1. CuAu-ordered CuInTe₂ in P4̄m2, no. 115, (113) facet: r²SCAN surface energy γ 0.4 J/m2
2. TaV5C4 in C2/m, (001) surface: r²SCAN surface energy γ 2.8 J/m2
3. ScInN₂ in Pna2₁, no. 33, (320) facet: r²SCAN surface energy γ 1.6 J/m2
4. Zr₂Si in P6̄2m, no. 189, (101̄1) facet: r²SCAN surface energy γ 2.1 J/m2
5. Fe₄Ni₃ in P1̄, no. 2, (012) facet: r²SCAN surface energy γ 2.5 J/m2
6. Ag2HgSiSeS3 in Pc, (230) surface: r²SCAN+rVV10 (remark: perhaps lowered by a distortion) surface energy γ 0.4 J/m2
7. TaNbC in P3m1, no. 156, (011̄3) facet: r²SCAN surface energy γ 3.0 J/m2
8. Co₂Al in P3̄m1, no. 164, (112̄0) facet: r²SCAN surface energy γ 2.3 J/m2
9. BaCaTi₂O₆ in Amm2, no. 38, (100) facet: r²SCAN+rVV10 surface energy γ 1.3 J/m2
10. MnNiAs in P6̄2m, no. 189, (202̄1) facet: r²SCAN surface energy γ 1.1 J/m2
11. SrMg₈Zn₁₅S₂₄ in P1, no. 1, (101̄) facet: r²SCAN surface energy γ 0.5 J/m2
12. antiperovskite Sc₃SnC, (110) facet: r²SCAN+rVV10 surface energy γ 2.0 J/m2
13. ZrMoMn in Imma, no. 74, (110) facet: r²SCAN surface energy γ 2.4 J/m2
14. Ga₁₆RhSn₇O₃₂ in Cm, no. 8, (100) facet: r²SCAN surface energy γ 0.9 J/m2
15. Sc₅Pd₃ in P4/mmm, no. 123, (001) facet: r²SCAN surface energy γ 1.2 J/m2
16. In₃₁HfTe₁₆S₃₂ in P1, no. 1, (100) facet: r²SCAN+rVV10 surface energy γ 0.5 J/m2
17. Nb₃Mo in P4/mmm, no. 123, (113) facet: r²SCAN surface energy γ 2.7 J/m2
18. Ti in P4₁32, no. 213, (100) facet: r²SCAN surface energy γ 1.9 J/m2 [experimental value: Ti (phase not stated): mean surface energy = 1.7 J/m² (high temperature, printed temperature unit doubtful)]
19. CaB4 in P4/mbm, (100) surface: r²SCAN+rVV10 surface energy γ 2.3 J/m2
20. C6N4 in P21/c, (11-1) surface: r²SCAN+rVV10 surface energy γ 0.2 J/m2
21. Ag₃BiSe₄ in I4̄2m, no. 121, (001) facet: r²SCAN+rVV10 surface energy γ 0.4 J/m2
22. MgCdSn₂As₄ in I4̄, no. 82, (211) facet: r²SCAN surface energy γ 0.7 J/m2
23. Zr2Ni7 in C2/m, (110) surface, no spin: r²SCAN surface energy γ 2.5 J/m2
24. Ba₁₅MgZr₁₂Ti₄O₄₈ in Cm, no. 8, (001) facet: r²SCAN (remark: may be polar) surface energy γ 1.7 J/m2